At the r²SCAN+rVV10 level, a-Te<sub>66</sub>Sb<sub>34</sub> (remark: a learned potential made the glass; its conductivities tend to be high) shows a Cahill-Pohl lower limit to the thermal conductivity at 300 K of 0.24 W m-1 K-1, a Cahill-Pohl minimum thermal conductivity at high temperature of 0.24 W m-1 K-1, a P-wave velocity V<sub>P</sub> of 2.27 km/s and a transverse acoustic velocity of 1.20 km/s.